Nb3Ge2 (P4/mbm)
functional: r2SCAN meta-GGA
imaginary part of the interband dielectric function at 0.5 eV: 76
imaginary part of the interband dielectric function at 0.75 eV: 46
imaginary part of the interband dielectric function at 1 eV: 42
imaginary part of the interband dielectric function at 1.25 eV: 34
imaginary part of the interband dielectric function at 1.5 eV: 28
imaginary part of the interband dielectric function at 2 eV: 20

Mg13Y5Zn5 (Cmcm)
functional: r2SCAN meta-GGA
average partial charge on yttrium by Bader partitioning: 1.40 e
average partial charge on magnesium by Bader partitioning: 0.63 e
average partial charge on zinc by Bader partitioning: -3.05 e

BaGdN7Si4 (P6_3mc)
functional: r2SCAN meta-GGA
electron occupation of the 5p subshell per barium atom: 5.9
Ba 5p-band center vs. VBM (occupied states): -11.51 eV
electron occupation of the 5d subshell per gadolinium atom: 1.4
Gd 5d-band center vs. VBM (occupied states): -3.11 eV
electron occupation of the 4f subshell per gadolinium atom: 7.1
Gd 4f-band center vs. VBM (occupied states): -2.76 eV

AgO4PdSb (Imma)
functional: r2SCAN meta-GGA
atomic volume: 13.6 A^3/atom

ClPr3S8Si2 (C2/c)
functional: r2SCAN meta-GGA
average partial charge on praseodymium by Bader partitioning: 2.04 e
average partial charge on silicon by Bader partitioning: 2.74 e
average partial charge on sulfur by Bader partitioning: -1.35 e
average partial charge on chlorine by Bader partitioning: -0.76 e

GePt12Zn3 (P4/mmm)
functional: r2SCAN meta-GGA
avg. Bader vol. (Pt): 16.4 Å3
avg. Bader vol. (Zn): 9.7 Å3
avg. Bader vol. (Ge): 11.8 Å3

GeHfPt (Pnma)
functional: r2SCAN meta-GGA
shear modulus μ: 87.1 GPa
Young's modulus: 227 GPa
ν: 0.30
density: 14.7 g/cc
bulk modulus B: 190 GPa
universal elastic anisotropy index: 0.12

Ag2F4Pd (P2_1/c)
functional: r2SCAN meta-GGA
enthalpy of formation: -1.29 eV/atom